formula & symmetry & system & functional & remark & isotropic component of the ¹⁷⁷Hf hyperfine tensor [MHz] & ¹⁷⁷Hf anisotropic hyperfine parameter b (A∥ = a + 2b) [MHz] \\
\hline
monoclinic HfO₂ & P2₁/c & (Nb_{Hf}–Lu_{Hf}) defect complex, charge -1, spin 1/2, about C1 symmetry, nucleus: Hf with 7 O at 2.01 to 2.27 Å, 3.4 Å from the atom with the most spin & DD-PBE0 on HSE06 geometries & hardly checked against measurements for such a metal; the isotropic part lacks core polarization & 6.11 & 0.53 \\